{"formula": "low-density non-crystalline InGaZnO4 (mass density 4.75 g/cm³)", "case": "Ga atom (bonded to 4 O; 3.58 Å from the defect) at an O vacancy (charge +2; the missing O was bonded to 2 In and 1 Zn; nearest metals In at 2.5 Å, Zn at 2.6 Å, In at 2.7 Å, Ga at 3.3 Å and Ga at 3.6 Å)", "xc": "DFT (r2SCAN)", "remark": "not checked against measurements; a learned potential made the glass; the structure isn't a minimum in HSE06; includes a lasting rearrangement of the glass; without the cell's charged background, about 0.2 eV higher per unit of positive charge; with the core hole its sign may differ", "initial-state Ga 1s binding-energy shift (relative to its element's mean in the defect-free film) [eV]": 0.25, "initial-state Ga 1s binding-energy shift (relative to the same atom without the defect) [eV]": 0.22}
{"formula": "indium gallium oxide (amorphous, 1 In per 2 Ga)", "case": "Ga atom (bonded to 4 O; 3.70 Å from the defect) at an O vacancy (charge 0; the missing O was bonded to 1 In and 2 Ga; nearest metals Ga at 1.6 Å, Ga at 1.8 Å, In at 2.2 Å, Ga at 3.2 Å and Ga at 3.5 Å)", "xc": "DFT (r2SCAN)", "remark": "not checked against measurements; a learned potential made the glass; with the core hole its sign may differ", "initial-state Ga 1s binding-energy shift (relative to its element's mean in the defect-free film) [eV]": -0.03, "initial-state Ga 1s binding-energy shift (relative to the same atom without the defect) [eV]": -0.12}
{"formula": "amorphous In-Ga-Zn oxide (In:Ga:Zn = 1:2:1)", "case": "Ga atom (bonded to 5 O; 2.39 Å from the defect) at interstitial H (charge +1; as a hydroxyl; nearest metals Ga at 2.4 Å, Ga at 2.4 Å, Zn at 2.4 Å, Ga at 2.7 Å and Zn at 2.9 Å)", "xc": "DFT (r2SCAN)", "remark": "not checked against measurements; a learned potential made the glass; without the cell's charged background, about 0.2 eV higher per unit of positive charge; with the core hole its sign may differ", "initial-state Ga 1s binding-energy shift (relative to its element's mean in the defect-free film) [eV]": 0.24, "initial-state Ga 1s binding-energy shift (relative to the same atom without the defect) [eV]": 0.34}
{"formula": "indium gallium oxide (amorphous, 1 In per 5 Ga)", "case": "Ga atom (bonded to 4 O; 3.74 Å from the defect) at an O vacancy holding one H (charge -1; as H on metal; the missing O was bonded to 3 Ga; nearest metals Ga at 2.1 Å, Ga at 2.2 Å, Ga at 2.3 Å, Ga at 3.1 Å and Ga at 3.7 Å)", "xc": "DFT (r2SCAN)", "remark": "not checked against measurements; a learned potential made the glass; metals trap two of the electrons, and in HSE06 such forms are almost never as stable as charge +1; includes a lasting rearrangement of the glass; without the cell's charged background, about 0.2 eV higher per unit of positive charge; with the core hole its sign may differ", "initial-state Ga 1s binding-energy shift (relative to its element's mean in the defect-free film) [eV]": -0.03, "initial-state Ga 1s binding-energy shift (relative to the same atom without the defect) [eV]": 0.04}
{"formula": "amorphous indium gallium zinc oxide with an atomic ratio of In:Ga:Zn = 1:3:2", "case": "Ga atom (bonded to 4 O; to 5 O without the defect; 2.42 Å from the defect) at an O vacancy holding one H (charge -1; as H on metal; the missing O was bonded to 1 In and 3 Ga; nearest metals Ga at 1.8 Å, Ga at 2.2 Å, In at 2.2 Å, Ga at 2.4 Å and Ga at 3.0 Å)", "xc": "DFT (r2SCAN)", "remark": "not checked against measurements; a learned potential made the glass; metals trap two of the electrons, and in HSE06 such forms are almost never as stable as charge +1; includes a lasting rearrangement of the glass; without the cell's charged background, about 0.2 eV higher per unit of positive charge; with the core hole its sign may differ", "initial-state Ga 1s binding-energy shift (relative to its element's mean in the defect-free film) [eV]": 0.24, "initial-state Ga 1s binding-energy shift (relative to the same atom without the defect) [eV]": 0.05}
{"formula": "amorphous indium gallium zinc oxide with an atomic ratio of In:Ga:Zn = 1:3:6", "case": "Ga atom (bonded to 4 O; 2.34 Å from the defect) at interstitial H (charge -1; as H on metal; nearest metals Zn at 1.6 Å, Zn at 1.7 Å, Ga at 2.3 Å, Zn at 2.8 Å and In at 3.1 Å)", "xc": "DFT (r2SCAN)", "remark": "not checked against measurements; a learned potential made the glass; usually not the lowest form at this charge; without the cell's charged background, about 0.2 eV higher per unit of positive charge; with the core hole its sign may differ", "initial-state Ga 1s binding-energy shift (relative to its element's mean in the defect-free film) [eV]": -0.11, "initial-state Ga 1s binding-energy shift (relative to the same atom without the defect) [eV]": -0.05}
{"formula": "amorphous In-Ga-Zn oxide (In:Ga:Zn = 4:2:3)", "case": "Ga atom (bonded to 5 O; 3.73 Å from the defect) at an O vacancy (charge +2; the missing O was bonded to 2 In and 2 Zn; nearest metals In at 2.2 Å, Zn at 2.3 Å, Zn at 2.4 Å, In at 2.5 Å and In at 3.4 Å)", "xc": "DFT (r2SCAN)", "remark": "not checked against measurements; a learned potential made the glass; without the cell's charged background, about 0.2 eV higher per unit of positive charge; with the core hole its sign may differ", "initial-state Ga 1s binding-energy shift (relative to its element's mean in the defect-free film) [eV]": 0.47, "initial-state Ga 1s binding-energy shift (relative to the same atom without the defect) [eV]": 0.30}
{"formula": "amorphous Ga2O3", "case": "Ga atom (bonded to 4 O; 3.27 Å from the defect) at interstitial H (charge -1; as a hydroxyl; nearest metals Ga at 2.2 Å, Ga at 2.7 Å, Ga at 3.0 Å, Ga at 3.2 Å and Ga at 3.3 Å)", "xc": "DFT (r2SCAN)", "remark": "not checked against measurements; a learned potential made the glass; metals trap two of the electrons, and in HSE06 such forms are almost never as stable as charge +1; includes a lasting rearrangement of the glass; without the cell's charged background, about 0.2 eV higher per unit of positive charge; with the core hole its sign may differ", "initial-state Ga 1s binding-energy shift (relative to its element's mean in the defect-free film) [eV]": -0.18, "initial-state Ga 1s binding-energy shift (relative to the same atom without the defect) [eV]": -0.19}
{"formula": "amorphous indium gallium zinc oxide with an atomic ratio of In:Ga:Zn = 2:3:1", "case": "Ga atom (bonded to 4 O; 3.56 Å from the defect) at interstitial H (charge -1; as a hydroxyl; nearest metals Zn at 2.5 Å, Ga at 2.5 Å, Ga at 2.6 Å, Ga at 2.8 Å and Ga at 3.2 Å)", "xc": "DFT (r2SCAN)", "remark": "not checked against measurements; a learned potential made the glass; metals trap two of the electrons, and in HSE06 such forms are almost never as stable as charge +1; without the cell's charged background, about 0.2 eV higher per unit of positive charge; with the core hole its sign may differ", "initial-state Ga 1s binding-energy shift (relative to its element's mean in the defect-free film) [eV]": 0.19, "initial-state Ga 1s binding-energy shift (relative to the same atom without the defect) [eV]": 0.05}
{"formula": "amorphous indium gallium zinc oxide with an atomic ratio of In:Ga:Zn = 2:2:1", "case": "Ga atom (bonded to 4 O; 2.68 Å from the defect) at interstitial H (charge -1; as H on metal; nearest metals In at 1.8 Å, In at 1.9 Å, Ga at 2.7 Å, Ga at 3.2 Å and In at 3.4 Å)", "xc": "DFT (r2SCAN)", "remark": "not checked against measurements; a learned potential made the glass; usually not the lowest form at this charge; without the cell's charged background, about 0.2 eV higher per unit of positive charge; with the core hole its sign may differ", "initial-state Ga 1s binding-energy shift (relative to its element's mean in the defect-free film) [eV]": -0.63, "initial-state Ga 1s binding-energy shift (relative to the same atom without the defect) [eV]": -0.11}
{"formula": "amorphous In-Ga-Zn oxide (In:Ga:Zn = 2:1:1)", "case": "Ga atom (bonded to 4 O; 3.50 Å from the defect) at an O vacancy holding one H (charge +1; as H on metal; the missing O was bonded to 2 In and 1 Ga; nearest metals In at 2.1 Å, In at 2.4 Å, Zn at 2.6 Å, Ga at 2.7 Å and Zn at 3.1 Å)", "xc": "DFT (r2SCAN)", "remark": "not checked against measurements; a learned potential made the glass; without the cell's charged background, about 0.2 eV higher per unit of positive charge; with the core hole its sign may differ", "initial-state Ga 1s binding-energy shift (relative to its element's mean in the defect-free film) [eV]": 0.27, "initial-state Ga 1s binding-energy shift (relative to the same atom without the defect) [eV]": 0.04}
{"formula": "amorphous indium gallium zinc oxide with an atomic ratio of In:Ga:Zn = 3:1:2", "case": "Ga atom (bonded to 4 O; 2.82 Å from the defect) at interstitial H (charge -1; as a hydroxyl; nearest metals Zn at 2.3 Å, Ga at 2.4 Å, Zn at 2.7 Å, In at 2.8 Å and Ga at 2.8 Å)", "xc": "DFT (r2SCAN)", "remark": "not checked against measurements; a learned potential made the glass; it may ionize in a larger cell; metals trap two of the electrons, and in HSE06 such forms are almost never as stable as charge +1; includes a lasting rearrangement of the glass; without the cell's charged background, about 0.2 eV higher per unit of positive charge; with the core hole its sign may differ", "initial-state Ga 1s binding-energy shift (relative to its element's mean in the defect-free film) [eV]": 0.29, "initial-state Ga 1s binding-energy shift (relative to the same atom without the defect) [eV]": 0.17}
{"formula": "indium gallium oxide (amorphous, 1 In per 1 Ga)", "case": "Ga atom (bonded to 4 O; to 5 O without the defect; 2.38 Å from the defect) at interstitial H (charge +1; as a hydroxyl; nearest metals Ga at 2.4 Å, In at 2.7 Å, In at 2.8 Å, Ga at 3.1 Å and Ga at 3.3 Å)", "xc": "DFT (r2SCAN)", "remark": "not checked against measurements; a learned potential made the glass; without the cell's charged background, about 0.2 eV higher per unit of positive charge; with the core hole its sign may differ", "initial-state Ga 1s binding-energy shift (relative to its element's mean in the defect-free film) [eV]": 0.02, "initial-state Ga 1s binding-energy shift (relative to the same atom without the defect) [eV]": 0.30}
{"formula": "amorphous indium gallium zinc oxide with an atomic ratio of In:Ga:Zn = 1:4:1", "case": "Ga atom (bonded to 5 O; 3.65 Å from the defect) at an O vacancy holding one H (charge -1; as H on metal; the missing O was bonded to 1 In and 2 Ga; nearest metals Ga at 1.5 Å, In at 1.6 Å, Ga at 2.3 Å, Ga at 3.3 Å and Zn at 3.6 Å)", "xc": "DFT (r2SCAN)", "remark": "not checked against measurements; a learned potential made the glass; metals trap two of the electrons, and in HSE06 such forms are almost never as stable as charge +1; without the cell's charged background, about 0.2 eV higher per unit of positive charge; with the core hole its sign may differ", "initial-state Ga 1s binding-energy shift (relative to its element's mean in the defect-free film) [eV]": 0.60, "initial-state Ga 1s binding-energy shift (relative to the same atom without the defect) [eV]": 0.02}
{"formula": "amorphous indium gallium zinc oxide with an atomic ratio of In:Ga:Zn = 1:1:2", "case": "Ga atom (with a share of the trapped electrons; neighbours O at 1.83, 1.92 and 1.92 Å; nearest metal Zn at 2.57 Å; 4.31 Å from the defect) at interstitial H (charge -1; as a hydroxyl; nearest metals Zn at 2.4 Å, Zn at 2.5 Å, In at 2.7 Å, Zn at 2.8 Å and Zn at 3.3 Å)", "xc": "DFT (r2SCAN)", "remark": "not checked against measurements; a learned potential made the glass; metals trap two of the electrons, and in HSE06 such forms are almost never as stable as charge +1; includes a lasting rearrangement of the glass; without the cell's charged background, about 0.2 eV higher per unit of positive charge; with the core hole its sign may differ", "initial-state Ga 1s binding-energy shift (relative to its element's mean in the defect-free film) [eV]": 0.04, "initial-state Ga 1s binding-energy shift (relative to the same atom without the defect) [eV]": 0.12}
{"formula": "amorphous indium gallium zinc oxide with an atomic ratio of In:Ga:Zn = 5:1:3", "case": "Ga atom (bonded to 5 O; to 4 O without the defect; 3.36 Å from the defect) at an O vacancy holding one H (charge -1; as H on metal; the missing O was bonded to 2 In, 1 Ga and 1 Zn; nearest metals In at 1.8 Å, In at 1.9 Å, In at 2.7 Å, In at 3.3 Å and Ga at 3.6 Å)", "xc": "DFT (r2SCAN)", "remark": "not checked against measurements; a learned potential made the glass; it may ionize in a larger cell; metals trap two of the electrons, and in HSE06 such forms are almost never as stable as charge +1; without the cell's charged background, about 0.2 eV higher per unit of positive charge; with the core hole its sign may differ", "initial-state Ga 1s binding-energy shift (relative to its element's mean in the defect-free film) [eV]": -0.31, "initial-state Ga 1s binding-energy shift (relative to the same atom without the defect) [eV]": -0.40}
{"formula": "gallium zinc oxide (amorphous, 2 Ga per 1 Zn)", "case": "Ga atom (bonded to 4 O; 2.37 Å from the defect) at an O vacancy holding one H (charge +1; as H on metal; the missing O was bonded to 2 Ga and 2 Zn; nearest metals Ga at 1.8 Å, Zn at 2.1 Å, Ga at 2.4 Å, Zn at 2.6 Å and Ga at 3.4 Å)", "xc": "DFT (r2SCAN)", "remark": "not checked against measurements; a learned potential made the glass; without the cell's charged background, about 0.2 eV higher per unit of positive charge; with the core hole its sign may differ", "initial-state Ga 1s binding-energy shift (relative to its element's mean in the defect-free film) [eV]": 0.33, "initial-state Ga 1s binding-energy shift (relative to the same atom without the defect) [eV]": 0.51}
{"formula": "amorphous indium gallium zinc oxide with an atomic ratio of In:Ga:Zn = 2:1:3", "case": "Ga atom (bonded to 4 O; 3.55 Å from the defect) at an O vacancy holding two H (charge 0; as two H on metals; the missing O was bonded to 1 In and 2 Zn; nearest metals Zn at 2.2 Å, In at 2.2 Å, Zn at 2.4 Å, In at 2.9 Å and Zn at 3.2 Å)", "xc": "DFT (r2SCAN)", "remark": "not checked against measurements; a learned potential made the glass; with the core hole its sign may differ", "initial-state Ga 1s binding-energy shift (relative to its element's mean in the defect-free film) [eV]": -0.10, "initial-state Ga 1s binding-energy shift (relative to the same atom without the defect) [eV]": -0.03}
{"formula": "amorphous indium gallium zinc oxide with an atomic ratio of In:Ga:Zn = 4:1:1", "case": "Ga atom (bonded to 6 O; 3.25 Å from the defect) at interstitial H (charge -1; as H on metal; nearest metals In at 1.7 Å, In at 2.1 Å, In at 3.1 Å, Ga at 3.2 Å and Ga at 3.4 Å)", "xc": "DFT (r2SCAN)", "remark": "not checked against measurements; a learned potential made the glass; usually not the lowest form at this charge; without the cell's charged background, about 0.2 eV higher per unit of positive charge; with the core hole its sign may differ", "initial-state Ga 1s binding-energy shift (relative to its element's mean in the defect-free film) [eV]": -0.07, "initial-state Ga 1s binding-energy shift (relative to the same atom without the defect) [eV]": -0.17}
{"formula": "amorphous indium gallium zinc oxide with an atomic ratio of In:Ga:Zn = 3:2:1", "case": "Ga atom (bonded to 4 O; 3.41 Å from the defect) at an O vacancy (charge 0; the missing O was bonded to 2 In and 1 Ga; nearest metals In at 1.8 Å, In at 2.3 Å, Ga at 2.6 Å, Ga at 3.0 Å and Ga at 3.3 Å)", "xc": "DFT (r2SCAN)", "remark": "not checked against measurements; a learned potential made the glass; it may ionize in a larger cell; with the core hole its sign may differ", "initial-state Ga 1s binding-energy shift (relative to its element's mean in the defect-free film) [eV]": 0.67, "initial-state Ga 1s binding-energy shift (relative to the same atom without the defect) [eV]": -0.10}
{"formula": "amorphous indium gallium zinc oxide with an atomic ratio of In:Ga:Zn = 1:1:4", "case": "Ga atom (bonded to 5 O; 2.74 Å from the defect) at interstitial H (charge -1; as a hydroxyl; nearest metals Zn at 2.3 Å, In at 2.6 Å, Ga at 2.7 Å, In at 2.8 Å and Ga at 2.8 Å)", "xc": "DFT (r2SCAN)", "remark": "not checked against measurements; a learned potential made the glass; it may ionize in a larger cell; metals trap two of the electrons, and in HSE06 such forms are almost never as stable as charge +1; without the cell's charged background, about 0.2 eV higher per unit of positive charge; with the core hole its sign may differ", "initial-state Ga 1s binding-energy shift (relative to its element's mean in the defect-free film) [eV]": -0.08, "initial-state Ga 1s binding-energy shift (relative to the same atom without the defect) [eV]": -0.05}